First-principles data

BaLaFe$_{2}$O$_{6}$ (Fm$\bar{3}$m), FM state by LAK → net spin moment 0.88 μB/atom
CoNi$_{6}$Cu (P4/mmm), uniaxial strain ε = -1.6% along [001] by GGA-PBEsol → net spin moment 0.67 μB/atom
FeCoPt (P3m1), lattice parameters set to FeCoNi values by GGA-PBE → net spin moment 1.14 μB/atom
ZrCo$_{3}$Si$_{4}$ (Pmm2) by GGA-PBE → net spin moment 0.03 μB/atom
CrMoCN (P3m1), +2% (0001) biaxial strain by r2SCAN meta-GGA → net spin moment 0.22 μB/atom
Mn3Ge (Pm-3m) by AM05 → net spin moment 1.24 μB/atom [measured: Mn3Ge (D0_22, I4/mmm): saturation moment per atom = 0.23 μB (298 K, composition Mn3.4Ge)]
Cs$_{2}$CoP$_{2}$O$_{7}$ (P$\bar{4}$2$_{1}$m) by r2SCAN meta-GGA → net spin moment 0.00 μB/atom
Fe2Co2N (P4/mmm), at 2.5 GPa by optB88-vdW → net spin moment 1.49 μB/atom
VFeP$_{2}$S$_{6}$ (C2), +2% equibiaxial strain in (001), other strain components zero by DFT-LDA → net spin moment 0.10 μB/atom
MnZnS2 (Cm), +2% biaxial strain in the (010) plane, other dimensions held by GGA-PBEsol → net spin moment 0.00 μB/atom
perovskite yttrium orthochromite, shear strain of +1.2% between the [100] and [001] directions by GGA-PBE (remark: not the ground state) → net spin moment 0.60 μB/atom
manganese dichloride (MnCl$_{2}$) (C2/m) by LDA (VWN)+U → net spin moment 0.00 μB/atom
KLaRu$_{2}$O$_{6}$ (P4/mmm) by optB88-vdW → net spin moment 0.07 μB/atom
MnFeGa$_{2}$F$_{10}$ (C2/m) by DFT-LDA → net spin moment 0.64 μB/atom
VAsCl (Amm2), -4.5% equibiaxial strain in (100), other strain components zero by rVV10 (remark: doubtful: the cell may not be fully relaxed) → net spin moment 0.00 μB/atom
BaSrNiWO$_{6}$ (F$\bar{4}$3m), uniaxial strain ε = -0.8% along [001] by r2SCAN meta-GGA → net spin moment 0.20 μB/atom